Calculated properties

r²SCAN+rVV10 run on TlCuHfSe3 [Pnma, no. 62], Va_{Se}⁰ finished: change in net spin moment caused by a single vacancy = 0.00 μ_B
HSE06 run on TlAgTe [I4/m] finished: computed direct band gap = 1.51 eV, computed band gap in the presence of spin-orbit coupling = 1.21 eV